DFT results

1. cubic Al (aluminum) (Fm-3m), brittle cleavage on a (111) plane containing an interstitial hydrogen layer, 7.26 H atoms/nm² (1 per 2 primitive surface cells), charge-neutral supercell, cleaved between atomic layers 2.30 Å apart: r2SCAN (remark: not checked against measurements) W_sep(with H) − W_sep(pure) per H atom for rigid cleavage -0.55 eV, critical cleavage stress σc for rigid separation 8.68 GPa, relative change in cohesive strength (peak traction) vs. the pure crystal -36.0 %
2. cubic Cu (copper) (Fm-3m), brittle cleavage on a (111) plane containing an interstitial hydrogen layer, 6.03 H atoms/nm² (1 per 3 primitive surface cells), charge-neutral supercell, cleaved between atomic layers 2.06 Å apart: r²SCAN+rVV10 on r²SCAN geometries (remark: not checked against measurements) W_sep(with H) − W_sep(pure) per H atom for rigid cleavage -0.65 eV, ideal cleavage strength (rigid separation, estimated at the opening where the r2SCAN stress peaks) 21.0 GPa, relative change in maximum cleavage stress with respect to the pristine crystal, estimated at the separation where the r²SCAN traction peaks -12.6 %
3. cubic Mo (molybdenum) (Im-3m), brittle cleavage on a (100) plane containing an interstitial hydrogen layer, 10.07 H atoms/nm² (1 per primitive in-plane cell), charge-neutral supercell, cleaved between atomic layers 1.58 Å apart: r2SCAN (remark: not checked against measurements; r2SCAN probably overstates the clean faces' magnetism) W_sep(with H) − W_sep(pure) per H atom for rigid cleavage -0.83 eV, critical cleavage stress σc for rigid separation 35.0 GPa, relative change in cohesive strength (peak traction) vs. the pure crystal -18.3 %
4. cubic Ir (iridium) (Fm-3m), brittle cleavage on a (111) plane containing an interstitial hydrogen layer, 3.91 H atoms/nm² (1 per 4 primitive surface cells), charge-neutral supercell, cleaved between atomic layers 2.22 Å apart: r2SCAN (remark: not checked against measurements) W_sep(with H) − W_sep(pure) per H atom for rigid cleavage -1.40 eV, critical cleavage stress σc for rigid separation 36.3 GPa, relative change in cohesive strength (peak traction) vs. the pure crystal -14.5 %